At the Boltzmann equation in PET-MAD, on a structure that the potential relaxed and DFT didn't level, MgGeTeO₆ [#102] (temperature: 300, grain: 20) shows an average lattice thermal conductivity at 300 K from the Boltzmann transport equation with a machine-learned potential of 22.99 W/m-K, a lattice thermal conductivity along the most conductive direction at 300 K from the Boltzmann transport equation with a machine-learned potential of 25.98 W/m-K, a LTC in the most thermally resistive direction at 300 K from the phonon Boltzmann equation with MLIP force constants of 21.50 W/m-K, a ratio of κL along the most conductive direction to that along the least conductive at 300 K (Boltzmann transport, ML interatomic potential) of 1.21, an average isotopically pure lattice thermal conductivity at 300 K (BTE, machine-learning potential) of 23.80 W/m-K and an avg. phonon linewidth/frequency (300 K, BTE, ML potential) of 0.83 %.
At the r²SCAN+rVV10 level, the (30-31) surface of NF3 [P63mc] shows an E_surf of 0.09 J/m^2.
At the r²SCAN level, Pt₂Te₁₃ [#11] (wavelength: 633, thickness: 10) shows a CIELAB b* of 1, a CIE 1976 a,b chroma of 2, a solar absorptivity of a planar surface of 44 %, a visible light transmittance of a film 10 nm thick of 27 %, a width of the photon-energy interval showing hyperbolic behaviour of 0.00 eV and a ΔR between polarizations at 633 nm of 31 points.
At the r²SCAN level, the (011̄3) LiMgTi₂TaC₂O₃ surface [#156] shows an E_surf of 1.33 J/m^2.
At the r²SCAN+rVV10 level, TlCu₃In₆GeTeSe₁₂ [#146] shows a cell volume per atom of 27.0 Å³/atom.
At the harmonic phonons in HSE06 (as a correction to r²SCAN's) level, SrLa₂O₄ [#227] shows a mean phonon wavenumber at the HSE06 level of 242 cm-1, a HSE06 zero-point energy of 45.0 meV per atom, a lowest phonon frequency at cell-doubling wavevectors (HSE06, negative if imaginary) of 53 cm-1, a maximum phonon frequency (HSE06) of 503 cm-1, a one-dimensional root-mean-square displacement of strontium at 0 K (HSE06) of 0.0411 Å and a ⟨F⟩_Sr (HSE06) of 101 N/m.
At the r²SCAN level, the (013) ReRuOs surface [#40] shows an E_surf of 3.35 J/m^2.
According to r²SCAN, Pr₅OsTl₂ [#55] (remark: 4f moments left out) has a magnetization M of 0.00 μB per atom.
According to r²SCAN, the (311) WN₂ surface [#227] (remark: may be polar) has an E_surf of 1.45 J/m^2.
According to HSE06, with r²SCAN's spin-orbit correction, RhIrSe₃ [#148] (wavelength: 850, thickness: 800, diameter: 10, bias: 2.8, gap: HSE06, bands: hse06) has a calculated photodiode band gap of 0.62 eV.
At the r²SCAN+U level, FeB2O4 [I-42d] shows a min. optical phonon freq. of 46 cm-1.
At the rev-vdW-DF2 level, Sn2NbSe2 [P63/mmc] shows a cell volume per atom of 24.4 Å³/atom.
According to r²SCAN, KNbTe₂ [#194] has a magnetization M of 0.00 μB per atom.
According to DD-RSH-CAM with spin-orbit coupling, Li₅MgZnAs₃ [#186] has a calculated bandgap difference (lowest direct − fundamental, DD-RSH-CAM) of 0.00 eV.
At the r²SCAN+rVV10 level, SrPb₃Se₄ [#221] shows a crystal density of 7.27 g/cm3, an E_compound − E_competing phases of -2 meV per atom and a cohesive energy per atom of 3.86 eV/atom.
At the Boltzmann equation in PET-MAD, on a structure that the potential relaxed and DFT didn't level, Tl₂AgGa₃Al₄S₁₂ [#4] (temperature: 300) shows an average lattice thermal conductivity at 300 K from the Boltzmann transport equation with a machine-learned potential of 0.42 W/m-K, a lattice thermal conductivity along the most conductive direction at 300 K from the Boltzmann transport equation with a machine-learned potential of 0.51 W/m-K, a LTC in the most thermally resistive direction at 300 K from the phonon Boltzmann equation with MLIP force constants of 0.33 W/m-K, a ratio of κL along the most conductive direction to that along the least conductive at 300 K (Boltzmann transport, ML interatomic potential) of 1.56, an average isotopically pure lattice thermal conductivity at 300 K (BTE, machine-learning potential) of 0.42 W/m-K and an avg. phonon linewidth/frequency (300 K, BTE, ML potential) of 3.84 %.
According to Boltzmann equation in r²SCAN+rVV10, KAl₃SnP₄ [#186] (temperature: 300) has a direction-averaged lattice contribution to the thermal conductivity at 300 K from Boltzmann transport theory at the r2SCAN level of 11.31 W/m-K, a vdW-corrected r2SCAN phonon thermal conductivity κph in the direction of poorest heat conduction at 300 K of 1.90 W/m-K, a maximum-to-minimum directional phonon thermal conductivity ratio at 300 K from vdW-corrected r²SCAN of 8.4, a mean relative phonon linewidth at 300 K (dispersion-corrected r2SCAN) of 0.5 % and a fractional contribution of intermode tunnelling to κph at T = 300 K from the phonon Boltzmann equation in r2SCAN of 0.87 %.
At the PBEsol, with the gap widened to HSE06's level, ZnGa₂SiAs₄ [#121] (carriers: electrons) shows a high-frequency dielectric constant with the band gap corrected to the HSE06 value of 10.7 and a static relative permittivity εr with the bandgap opened to match HSE06 of 12.6.
According to HSE, NiPdO₃ [#148] has a calculated band gap Eg of 2.64 eV.
According to HSE06 with spin-orbit coupling where it matters, over all directions, LiBiSe₂ [#227] has a conduction-band effective mass of 0.78 m0.
According to r²SCAN+rVV10, KLi₂Al₃AsP₃ [#44] has a magnetization M of 0.00 μB per atom.
According to r²SCAN, LaTaSi₂N₄S [#188] has a magnetization M of 0.00 μB per atom.
At the HSEsol level, AgHg₂GaSCl₃ [#2] shows a cell volume per atom of 25.7 Å³/atom.
At the r²SCAN level, Cs₆Ti₂O₇ [#14] shows a crystal density of 4.60 g/cm3, an E_compound − E_competing phases of -20 meV per atom and a cohesive energy per atom of 4.62 eV/atom.